Calculated properties

orthorhombic YAgTeSe (Cmm2) (temp. 300 K) was studied in r2SCAN+rVV10, where its phonon frequency below which 50% of the heat is carried for a grain size of 100 nm equals 39 cm⁻¹ and its phonon frequency below which 90% of the heat is carried for a grain size of 100 nm equals 161 cm⁻¹.
Within r2SCAN meta-GGA, orthorhombic LaCuO₃ (Ama2) is found to have an average second-order on-site IFC of La atoms of 180 N/m, an average second-order on-site IFC of Cu atoms of 393 N/m and an average second-order on-site IFC of O atoms of 182 N/m.
Within r2SCAN+rVV10, CsNaSe (P4/nmm) (at 300 K) is found to have an ω at 50% κph accumulation of 30 cm⁻¹ and an ω at 90% κph accumulation of 115 cm⁻¹.
Sr2Mg17 (P63/mmc) was studied in r2SCAN meta-GGA, where its Sr RMS displacement per axis at 0 K equals 0.049 Å and its Mg RMS displacement per axis at 0 K equals 0.067 Å.
Conduction electrons in monoclinic LiBa₂ReN₄ (P2₁/m) was studied in r2SCAN+SOC, where its absolute Seebeck coefficient S(T = 300 K) at doping level N = 1e+18 cm⁻³ equals -484 uV/K, its absolute Seebeck coefficient S(T = 300 K) at doping level N = 1e+19 cm⁻³ equals -288 uV/K, its absolute Seebeck coefficient S(T = 300 K) at doping level N = 1e+20 cm⁻³ equals -115 uV/K and its absolute Seebeck coefficient S(T = 300 K) at doping level N = 1e+21 cm⁻³ equals -24 uV/K.
Within r2SCAN meta-GGA, tetragonal Hg₂SnSiP₄ (I4̄) is found to have a rate of change of the top mode's frequency with pressure of 8.7 cm-1/GPa, a mode Grüneisen parameter γ of the highest optical phonon of 1.44, a minimum phonon Gruneisen parameter with a low-frequency cutoff of 50 cm-1 of 0.81 and a bulk modulus B of 74 GPa.
Within r2SCAN+rVV10, orthorhombic Rb₂MnS₂ (Ibam) (temp. 300 K) is found to have a lattice thermal conductivity along the a axis within a single 100 nm grain of 0.95 W/m-K, an intragranular κ_lat along the b axis (grain size 100 nm) of 0.61 W/m-K and an intragrain lattice thermal conductivity along c for a grain size of 100 nm of 1.9 W/m-K.
orthorhombic Cu₂CdGeS₄ was studied in r2SCAN meta-GGA, where its average second-order on-site IFC of Cu atoms equals 61 N/m, its average second-order on-site IFC of Cd atoms equals 91 N/m, its average second-order on-site IFC of Ge atoms equals 235 N/m and its average second-order on-site IFC of S atoms equals 150 N/m.